Task: estimate the SevenNet-l3i5 (machine-learned potential) result for BaCu2O2 (space group I41/amd) (+1% uniaxial strain along [001]).
Answer: elastic strain energy 0.473 meV atom⁻¹ and uniaxial tensile stress (negative in compression) 0.925 GPa

Task: estimate the SevenNet-0 (machine-learned potential) result for Co3PdNi4 (space group C2/m, monoclinic) (+1% isotropic strain within the (100) plane).
Answer: elastic strain energy 1.213 meV atom⁻¹ and average in-plane stress (tensile positive) 1.640 GPa

Task: estimate the MACE-MPA-0+D3(BJ) (machine-learned potential) result for Bi3As5Te6 (space group Pm) (+2% biaxial strain in the (001) plane, other dimensions held).
Answer: elastic strain energy 7.118 meV atom⁻¹ and average in-plane stress (tensile positive) 1.908 GPa

Q: What does r2SCAN give for rock-salt GaN (+1.5% isotropic strain within the (110) plane)?
A: The elastic strain energy is 7.318 meV atom⁻¹ and the average in-plane stress (tensile positive) is 8.148 GPa.

Q: What does r2SCAN give for InGaPSb (space group P2221, orthorhombic) (+1% isotropic strain within the (001) plane)?
A: The elastic strain energy is 1.467 meV atom⁻¹ and the average in-plane stress (tensile positive) is 0.868 GPa.

Task: estimate the EAM (force field) result for PtPd2Au (space group P4/mmm) (+1% biaxial strain in the (001) plane).
Answer: elastic strain energy 1.540 meV atom⁻¹ and average in-plane stress (tensile positive) 1.576 GPa

Q: What does PET-OMat-S (machine-learned potential) give for Y3RuSn3Ge2 (space group P-62m, hexagonal) (uniaxial [1-100] strain of +1.5%, laterally clamped)?
A: The elastic strain energy is 1.497 meV atom⁻¹ and the uniaxial tensile stress (negative in compression) is 1.265 GPa.

Task: estimate the SCAN+rVV10 result for Po3AsP (space group P2/c) (+1.5% biaxial strain in the (100) plane).
Answer: elastic strain energy 1.759 meV atom⁻¹ and average in-plane stress (tensile positive) 0.656 GPa